Calculated properties

HSE06 gives the (010) surface plane of B₄PAs₂Sb [Cm, no. 8] (6.8 Å thick) a calculated band gap of 1.25 eV.
r²SCAN gives Fe₂Ga₂S₅ [P6₃/mmc, no. 194] (remark: not the ground state) a magnetic moment of 0.89 μB/atom.
r²SCAN predicts that Fe substituting for Ni in Ti3Ni [Imm2] (1 in 9) has a lattice constant a of 2.905 Å, a lattice constant b of 8.893 Å, a lattice constant c of 4.762 Å, a mean distance from the doped site to its 6 nearest neighbours of 2.519 Å and a change in volume per atom of 0.032 %.
HSEsol gives a (0001) slab of La₂Pd₆P (~11 Å thick, indexed on the ordered crystal's axes, outermost Pd replaced by Ni) a calculated band gap of 0.00 eV.
r²SCAN predicts that MgHgCu₈P₄ [C2/m, no. 12] (remark: doubtful: it includes the strain energy of another functional's geometry) has a formation energy of -0.05 eV/atom.
rVV10 predicts that Pt₃TeS₅ [Cm, no. 8] has a density of states within about 0.2 eV of the Fermi level of 0.115 states/eV per atom, a shear modulus (Hill average) of 32.10 GPa, a Young's modulus (Hill average) of 79.24 GPa and a Poisson's ratio (Hill average) of 0.234.
HSE06 predicts that CsCl-type FeSi has a density of states within about 0.4 eV of the Fermi level of 0.064 states/eV per atom.
SevenNet-l3i5 (machine-learned potential) predicts that the neutral aluminum vacancy in Zr₆AlO [R3̄, no. 148] (pure-element reservoirs, 32-atom supercell) has a formation energy of 2.36 eV.
HSE06 gives the (100) surface of CaLa2Ru [C2/m] (18.8 Å film) a work function of 2.67 eV.
MS-PBEl gives the (001) surface plane of AgAl [Fd3̄m, no. 227] (6.0 Å thick) (remark: doubtful) a density of states within about 0.2 eV of the Fermi level of 0.337 states/eV per atom.
r²SCAN predicts that Ta₃W [R3̄m, no. 166] has a lattice constant a of 9.215 Å and a lattice constant c of 2.836 Å.
LDA predicts that a tin dopant on a gallium site (site 2 of 3) in La₂CuGa₄Al₃ [C222, no. 21] (on 1 of 12 sublattice sites) has a density of states within about 0.4 eV of the Fermi level of 0.330 states/eV per atom.
PET-OMAD-S (machine-learned potential) predicts that a neutral Rh vacancy in WMoRh2 [I4/mmm] (32-atom cell, from the pure elements) has a formation energy of 3.38 eV.
r²SCAN predicts that AgAu3Hg2O8 [P-1] has a density of 11.03 g/cm³, a mean distance to the nearest neighbour of 2.062 Å, a lattice constant a of 6.003 Å, a lattice constant b of 6.026 Å, a lattice constant c of 6.630 Å and a mean distance from Ag to its 4 nearest neighbours of 2.018 Å.
HSE06 predicts that Y₃Sb₂Te [P3̄m1, no. 164] has a density of states within about 0.2 eV of the Fermi level of 0.268 states/eV per atom.
MACE-MPA-0 (machine-learned potential) predicts that LaLu₅IrTe₂ [Amm2, no. 38] (remark: doubtful: the cell and its end members may not have kept one structure) has an energy of mixing from La6IrTe2 and Lu6IrTe2 in the P-62m structure of 60.91 meV/atom.